1. orthorhombic Cr$_{3}$Fe [Cmmm]: DFT-r2SCAN mean Cr Bader volume 12.9 Å3, mean Fe Bader volume 13.1 Å3
2. orthorhombic Li$_{3}$CdSi [Cmcm]: DFT-r2SCAN wavelength of the reflectance dip 680 nm, dip reflectivity R$_{dip}$ 27 %